Simulation summary

Au$_{3}$La$_{3}$Si$_{2}$ [Cmcm] by r2SCAN → density of states at the Fermi level 0.49 per eV per atom
PdCa$_{5}$ [Pnma] by r2SCAN → density of states at the Fermi level 0.74 per eV per atom
Pa$_{2}$Se$_{4}$Br [Ima2] by r2SCAN+rVV10 → density of states at the Fermi level 0.25 per eV per atom
TiZrHf [P$\bar{6}$m2] by r2SCAN → density of states at the Fermi level 0.86 per eV per atom
GaCu$_{2}$YGe [P4/nmm] by r2SCAN → density of states at the Fermi level 0.30 per eV per atom
Cu$_{4}$SrP$_{2}$ [R$\bar{3}$m] by r2SCAN → density of states at the Fermi level 0.23 per eV per atom
Al$_{2}$Cu$_{15}$La$_{2}$ [R$\bar{3}$m] by r2SCAN → density of states at the Fermi level 0.55 per eV per atom
Mn22CoC6 [Fm-3m] by r2SCAN → density of states at the Fermi level 0.52 per eV per atom
AlZn$_{2}$Ca$_{5}$ [I4/mcm] by r2SCAN → density of states at the Fermi level 0.70 per eV per atom
LiTi2O4 [P2/m] by r2SCAN+U → density of states at the Fermi level 0.064 per eV per atom
AuCeSiH [P$\bar{3}$m1] by r2SCAN → density of states at the Fermi level 0.30 per eV per atom
ZrPdCuGa [F-43m] by r2SCAN → density of states at the Fermi level 0.34 per eV per atom